First-principles data

trigonal CaZn$_2$P$_2$ (P$\bar{3}$m1, trigonal) | r2SCAN meta-GGA | electron band mass 0.34 mₑ
triclinic C$_{19}$H$_{18}$ClNO (P$\bar{1}$, triclinic) | r2SCAN+rVV10 | electron band mass 16.00 mₑ
C19H16ClRh (C2) | r2SCAN+rVV10 | electron band mass 14.00 mₑ
K3HTe (Pm-3m) | r2SCAN+rVV10 | electron band mass 0.48 mₑ
ferroelectric barium aluminate | r2SCAN meta-GGA | electron band mass 0.47 mₑ
rhombohedral Rb$_2$CdSnBr$_6$ (R$\bar{3}$, rhombohedral) | r2SCAN+rVV10 | electron band mass 0.35 mₑ
triclinic C$_{20}$H$_{12}$Br$_2$N$_2$ (P$\bar{1}$, triclinic) | r2SCAN+rVV10 | electron band mass 24.00 mₑ
triclinic C$_{11}$H$_{13}$CrNO$_5$S (P$\bar{1}$, triclinic) | r2SCAN+rVV10 | electron band mass 8.30 mₑ
monoclinic ordered Mg$_{0.5}$Cd$_{0.5}$Te$_{0.25}$Se$_{0.75}$ (C2, monoclinic) | r2SCAN+rVV10 | electron band mass 0.18 mₑ
Na4Ce3YS8 (R-3m) | r2SCAN meta-GGA | electron band mass 1.50 mₑ
beta-CsBiS$_2$ | r2SCAN+rVV10 | electron band mass 0.56 mₑ
RbLi2AsSe4 (I-42m) | r2SCAN+rVV10 | electron band mass 0.55 mₑ
orthorhombic Yb$_2$HfH$_8$ (Imm2, orthorhombic) | r2SCAN meta-GGA | electron band mass 1.30 mₑ
Tl3ZnBr5 (I4/mcm) | r2SCAN+rVV10 | electron band mass 0.86 mₑ
monoclinic K$_3$Np$_2$TiS$_6$ (C2/m, monoclinic) | r2SCAN meta-GGA | electron band mass 0.61 mₑ
LaTeF (P-6m2) | r2SCAN meta-GGA | electron band mass 0.34 mₑ
monoclinic LaCuMnSe$_3$ (P2$_1$/m, monoclinic) | r2SCAN meta-GGA | electron band mass 0.64 mₑ
hexagonal Ba$_3$Ca$_3$As$_2$P$_4$ (P$\bar{6}$2m, hexagonal) | r2SCAN+rVV10 | electron band mass 0.30 mₑ
Sr5ZrTi4O15 (P4/mmm) | r2SCAN meta-GGA | electron band mass 0.70 mₑ
Sr3GeH2 (Cmcm) | r2SCAN+rVV10 | electron band mass 0.28 mₑ
monoclinic CsCuPo (C2/m, monoclinic) | r2SCAN+rVV10 | electron band mass 0.17 mₑ
monoclinic Ca$_2$PaP$_3$ (C2/m, monoclinic) | r2SCAN meta-GGA | electron band mass 0.75 mₑ
triclinic CaZnV$_2$O$_6$ (P$\bar{1}$, triclinic) | r2SCAN+U | electron band mass 5.70 mₑ
RbYSe2 (R-3m) | r2SCAN+rVV10 | electron band mass 0.54 mₑ